r²SCAN predicts that monoclinic Li2MgSiO4 in P2/c, No. 13 has a net magnetic moment of 0.00 μB/atom. r2SCAN+rVV10 gives hexagonal CsSrBi in P6_3/mmc, No. 194 a formation energy of -0.83 eV/atom.